Within RPBE//rev-vdW-DF2, the reaction (Cp)* + O* → cyclo[CCHCHCHCH]* + OH* on Ru(10-11) is found to have an activation barrier from the separately adsorbed reactants of 1.44 eV.

Within r2SCAN+rVV10//rev-vdW-DF2, the surface reaction ZnF(ads) + H(ads) → Zn(ads) + HF(ads) on Mo(110) (remark: the same calculation in rev-vdW-DF2 missed its lab check; probably too high; only an estimate, as no saddle converged) is found to have an activation barrier from the separately adsorbed reactants of 1.76 eV.

Within r2SCAN+rVV10//rev-vdW-DF2, the reaction Rh(CH2CHCHCH2)(Cp)* + O* → Rh(cyclo[CCHCHCHCH])(CH2CHCHCH2)* + OH* on Rh(111) (remark: the same calculation in rev-vdW-DF2 missed its lab check; the slab's lower magnetic state isn't used) is found to have an activation barrier from the separately adsorbed reactants of 1.39 eV.

the reaction Ir(C2H4)2(acac)* + O* → Ir(CH3C(O)CC(CH3)O)(C2H4)2* + OH* on Ir(211) (acac: acetylacetonate) was studied in rev-vdW-DF2 (remark: this method missed its lab check), where its activation barrier from the separately adsorbed reactants equals 1.64 eV.